DFT results

Task: estimate the r²SCAN result for an O atom (bonded to 2 Ga and 1 Zn; 3.07 Å from the defect) at an O vacancy holding two H (charge +2; as one H on metal and a hydroxyl; the missing O was bonded to 1 Ga and 3 Zn; nearest metals Zn at 1.8 Å, Zn at 1.9 Å, Zn at 2.7 Å, Ga at 3.1 Å and In at 3.4 Å) in InGaZnO4 in the amorphous state (remark: such values missed their lab check; a learned potential made the glass; the sign means little, as η is near 1).
Answer: quadrupole coupling C_Q of ¹⁷O 4.51 MHz and field-gradient asymmetry η 0.95